First-principles data

compound  experimental value  theory  remark  result
magnesium aluminate spinel  refractive index = 1.715 (spinel, typical value, natural gem)  PBE+D3  of the electrons alone, at long wavelengths  refractive index 1.75; birefringence 0.000
brownmillerite dicalcium ferrite  formation enthalpy = -511.3 kcal/mol (298 K)  LAK  -  formation energy -2.51 eV/atom